Calculated properties

PBE+D3(BJ) predicts that W3MoS7Se in P3m1 has a heat of formation of -0.93 eV atom⁻¹.
GFN1-xTB (tight binding) predicts that Bi$_{3}$AsSeTe$_{5}$ in Cm has a volume of 27.9 Å3/atom.
LDA gives Ga6Al2P7As in P3m1 (remark: doubtful) an electron effective mass m* of 0.28 m₀.
LAK predicts that InAlO$_{3}$ in P6$_{3}$/mmc (+1.5% biaxial strain in the (0001) plane) has an electron effective mass m* of 0.29 m₀.